Task: estimate the r2SCAN+U result for Sr2FeAlO6 (space group Fm-3m).
Answer: E_form -2.6 eV/atom

Task: estimate the r2SCAN+rVV10 shifted to the HSE06 gap result for C16H18BrNO2 (space group P21).
Answer: direct absorption onset at α = 1 μm⁻¹ 5.14 eV, computed absorption onset relative to the band gap 0.01 eV, direct absorption onset at α = 10 μm⁻¹ 5.29 eV, direct absorption coefficient at 589 nm 0.00 per μm and ideal PCE at 0.5 μm absorber thickness (direct transitions only) 0.0 %

Q: What does r2SCAN + spin-orbit coupling give for Sr4As2Se (space group Fd-3m)?
A: The spin-splitting energy ΔE (VB) is 0.00 meV, the valence-band linear Rashba/Dresselhaus spin-splitting coefficient is 0.00 eV Å, the conduction-band spin splitting is 0.00 meV and the linear spin-splitting coefficient of the conduction band is 0.00 eV Å.

Task: estimate the r2SCAN+rVV10 result for TlLaZnSe3 (space group Cmcm).
Answer: electron DOS effective mass 0.69 mₑ, effective DOS Nc (T = 300 K) 1.4e+19 per cm³, energy separation between the two lowest conduction bands 0.16 eV, effective hole mass 0.69 mₑ, hole density-of-states effective mass 1.1 mₑ and effective density of states in the valence band at 300 K 2.8e+19 per cm³